First-principles data

## Bi2O3 in P2_1/c, small electron polaron
r2SCAN results
self-trapping energy: 0.28 eV
trap level below the conduction band edge: 1.56 eV
energy cost of the lattice distortion: 1.28 eV